[HSE06] ScCr2Ga4 (space group I4/mmm): density of states within about 0.2 eV of the Fermi energy = 0.296 states/eV per atom, spin polarization near the Fermi level = -20.40 %, largest single-site spin moment (m_max) = 3.382 μ_B
[HISS] Sc7Y3(010) slab (space group C2/m), d_slab = 4.7 Å: density of states within about 0.2 eV of the Fermi energy = 1.189 states/eV per atom
[PBEsol] Mn8N(111) slab (space group Fm-3m), d_slab = 12.4 Å (remark: doubtful): density of states within about 0.2 eV of the Fermi energy = 0.877 states/eV per atom, spin polarization near the Fermi level = -27.76 %, largest single-site spin moment (m_max) = 2.776 μ_B
[PBEsol] RuSi3Sr (space group I4mm): density of states within about 0.2 eV of the Fermi energy = 0.464 states/eV per atom, G_VRH = 38.29 GPa, aggregate Young's modulus Y (VRH) = 102.7 GPa, single-crystal elastic constant C11 = 124.7 GPa, single-crystal elastic constant C12 = 95.47 GPa, single-crystal elastic constant C13 = 88.42 GPa
[vdW-DF-C09] Pd2AgZn6 (space group P-62m): density of states within about 0.2 eV of the Fermi energy = 0.286 states/eV per atom
[r2SCAN] CdSe5Sn4, (001)-oriented film, ≈15-Å-thick layer, film plane {100} in the underlying cubic frame, outermost Se exchanged for S: density of states within about 0.2 eV of the Fermi energy = 0.123 states/eV per atom
[r2SCAN] Cu3Ga3Rh(0001) slab (space group P63/m), d_slab = 10.3 Å (remark: doubtful): density of states within about 0.2 eV of the Fermi energy = 0.355 states/eV per atom
[PBEsol] BaMo3Te3(0001) slab (space group P63/m), d_slab = 9.1 Å: density of states within about 0.2 eV of the Fermi energy = 0.376 states/eV per atom
[r2SCAN] Al5Ni2Ta(100) slab (space group I4/mmm), d_slab = 7.9 Å: density of states within about 0.2 eV of the Fermi energy = 0.337 states/eV per atom
[HSE12] LaPb (space group I41/amd): density of states within about 0.2 eV of the Fermi energy = 0.486 states/eV per atom, Fermi velocity averaged over the Fermi surface = 5.637 10⁵ m/s
[r2SCAN] BaPtZn(11-20) slab (space group P-6m2), d_slab = 17.5 Å: density of states within about 0.2 eV of the Fermi energy = 0.357 states/eV per atom
[LDA] AsSn3Te2(110) slab (space group I4/mmm), d_slab = 6.1 Å (remark: doubtful): density of states within about 0.2 eV of the Fermi energy = 0.439 states/eV per atom
[PBEsol] Al4Ir2LaPd(10-10) slab (space group R-3m), d_slab = 4.9 Å (remark: doubtful): density of states within about 0.2 eV of the Fermi energy = 0.516 states/eV per atom
[HSE06] PtNi3 (space group R-3m), (10-10) surface, 4.5 Å film: density of states within about 0.2 eV of the Fermi energy = 0.293 states/eV per atom, spin polarization near the Fermi level = -18.75 %, largest single-site spin moment (m_max) = 1.353 μ_B
[SOGGA] Au3NiPd2Sn6(110) slab (space group C2/m), d_slab = 12.1 Å: density of states within about 0.2 eV of the Fermi energy = 0.520 states/eV per atom
[r2SCAN] ZrMoO4 (space group Cmmm), (100) surface, 6.7 Å film: density of states within about 0.2 eV of the Fermi energy = 0.252 states/eV per atom, spin polarization near the Fermi level = 100 %, largest single-site spin moment (m_max) = 1.150 μ_B